Simulation summary

Formula  Symmetry  Case  Functional  Remark  Result
CsMg4P4Rb3  I4mm  -  PBEsol  -  formation energy -0.64 eV atom⁻¹
HfMn2P2  -  (100) film, about 8 Å thick (on the ordered crystal's own axes), with Fe for the outermost Mn  PBEsol  -  electronic DOS in a window of about ±0.2 eV centered on the Fermi energy 0.773 states/eV per atom; DOS spin polarization near EF -9.19 %; highest spin moment of any atom 0.415 μB
CGeSi6  Pmm2  -  GFN1-xTB (tight binding)  -  electronic DOS in a window of about ±0.4 eV centered on the Fermi energy 0.106 states/eV per atom
CaMg2Zn9  C2/m  -  PBEsol  -  electronic DOS in a window of about ±0.4 eV centered on the Fermi energy 0.279 states/eV per atom
Br6MnNa2Pb  R3  -  HSE06  -  computed widest band gap in the vicinity of the Fermi level 3.896 eV; computed occupied-unoccupied gap 3.896 eV; highest spin moment of any atom 4.662 μB
LaO7Si2Y  C2  -  BEEF-vdW  -  formation energy -3.29 eV atom⁻¹
PbYbZn  -  (10-10) thin film, ~8 Å thick, outermost Zn replaced by Li  HSE12  -  work function Φ 3.76 eV
(100) Co4Ni surface  C2/m  7.1-Å-thick slab  MS-PBEl  -  net spin moment 1.57 Bohr magnetons per atom
rock-salt scandium monosulfide  -  tin-for-scandium substitution, substituted fraction x = 1/16  AM05  -  electronic DOS in a window of about ±0.4 eV centered on the Fermi energy 0.516 states/eV per atom
Cu2GeSe3TeZn  Cm  -  r²SCAN  -  volume 23.1 A^3/atom
ZnGePAs  Cc  (010) surface, 3.9 Å film  WC  doubtful: it includes the strain energy of another functional's geometry  surface energy 0.64 J m-2
HfN5Ti2Zr2  Immm  neutral vacant zirconium site, 50-atom host supercell, chemical potentials taken from the elemental phases  r2SCAN+rVV10  -  formation enthalpy 2.86 eV
BaIr2Sn2  -  (010) thin film, roughly 12 angstroms thick, using the ordered phase's crystallographic axes, outermost tin atoms replaced by lead  SOGGA  -  electronic DOS in a window of about ±0.2 eV centered on the Fermi energy 0.605 states/eV per atom
AuMg2  Pnma  neutral antisite gold on the magnesium sublattice (site 2 of 2), calculated in a cell of 24 atoms  r²SCAN  -  mean outward displacement of first-shell atoms from the defect site -0.044 Å; largest displacement magnitude among host-lattice atoms 0.400 Å
Ni3ZnC  Pm-3m  Si substituting for C, 1 in 8  r²SCAN  -  lattice parameter a 3.771 Å; doped-site bond distance d_avg, averaged over the 6 nearest neighbours 2.196 Å; change in average atomic volume 2.699 %
TiNi2ZnAl4  C2/m  -  PBEsol  -  lattice parameter a 5.523 Å; lattice parameter b 5.524 Å; length of lattice vector c 7.572 Å